Computed values

formula  space group  theory  result
Co6NiPt  Fm-3m  r²SCAN  D_calc 10.94 g/cm3; cohesive energy 4.86 eV atom⁻¹; total DOS at the Fermi energy 0.687 per eV per atom
B8Zr  R-3m  r²SCAN  D_calc 4.03 g/cm3; energy above the lowest-energy combination of other phases 166 meV per atom; cohesive energy 6.32 eV atom⁻¹; total DOS at the Fermi energy 0.20 per eV per atom
NaFeGa4O8  Pm  r2SCAN+U  D_calc 5.41 g/cm3; energy above the lowest-energy combination of other phases 17 meV per atom
MnN2Ta  Cm  r²SCAN  D_calc 10.59 g/cm3; energy above the lowest-energy combination of other phases 80 meV per atom; cohesive energy 6.12 eV atom⁻¹; total DOS at the Fermi energy 0.08 per eV per atom